When InAlTeS2 (Cm) is calculated with rVV10 (remark: doubtful: the cell and its end members may not have kept one structure), the ΔH_mix relative to InAlS3 (C2/m) and InAlTe3 (C2/m) is 55.62 meV per atom. We ran rVV10 on Al2In2S3Te3 (No. 8) (remark: doubtful: the cell and its end members may not have kept one structure) and found that its ΔH_mix relative to InAlS3 (C2/m) and InAlTe3 (C2/m) is 34.63 meV per atom. When Al2In2STe5 (No. 8) is calculated with rVV10 (remark: doubtful: the cell and its end members may not have kept one structure), the ΔH_mix relative to InAlS3 (C2/m) and InAlTe3 (C2/m) is 21.63 meV per atom.